Formula & Symmetry & Theory & Absolute value of the nuclear quadrupole coupling constant of gallium [MHz] & Highest NQR transition frequency for Ga [MHz] & Principal component of the electric field gradient at the phosphorus site [×10²¹ V/m²] & P quadrupolar asymmetry parameter η$_{Q}$ & Principal component of the electric field gradient at the sulfur site [×10²¹ V/m²] & S quadrupolar asymmetry parameter η$_{Q}$ \\
\hline
ZnGaPS & R3m & r²SCAN & 26.8 & 13.4 & -2.09 & 0.00 & 2.88 & 0.00 \\